Calculated properties

Crystal  Space group  System  Method  Result
wurtzite AlAs  P6$_{3}$mc, no. 186  uniaxial strain ∥ [0001]: +2%  PET-MAD-S 1.6 (machine-learned potential)  strain energy per atom 3.716 meV/atom; longitudinal stress in uniaxial tension (+) or compression (−) 2.635 GPa
orthorhombic KCNS  -  uniaxial strain ∥ [100]: +3%  DFT (LDA)  strain energy per atom 1.436 meV/atom; longitudinal stress in uniaxial tension (+) or compression (−) 0.836 GPa
MnFe$_{6}$Co  P4/mmm, no. 123  uniaxial strain ∥ [001]: -0.75%  SevenNet-l3i5 (machine-learned potential)  strain energy per atom 0.080 meV/atom; longitudinal stress in uniaxial tension (+) or compression (−) -0.296 GPa
CdHg$_{4}$Se$_{3}$STe  C222$_{1}$, no. 20  under biaxial strain of +2% in the (010) plane  HSEsol  strain energy per atom 3.295 meV/atom; average in-plane normal stress (+ tensile, − compressive) 0.942 GPa
Li$_{4}$CrFe$_{3}$O$_{8}$  P2/m, no. 10  under biaxial strain of -0.8% in the (001) plane  rigid-ion Morse (force field)  strain energy per atom 1.411 meV/atom; average in-plane normal stress (+ tensile, − compressive) -3.320 GPa
SrCF  C2/m, no. 12  under biaxial strain of -4.5% in the (001) plane  DFT-PBEsol  strain energy per atom 25.09 meV/atom; average in-plane normal stress (+ tensile, − compressive) -5.303 GPa
CsPdO$_{6}$Br  P312, no. 149  under biaxial strain of +0.75% in the (11-20) plane  DFT-r2SCAN  strain energy per atom 0.401 meV/atom; average in-plane normal stress (+ tensile, − compressive) 0.745 GPa
Ge2SeTe  -  sheet, +0.75% biaxial strain in its plane  vdW-DF-cx  strain energy per atom 0.725 meV/atom; mean in-plane 2D stress (positive = tensile) 0.344 N/m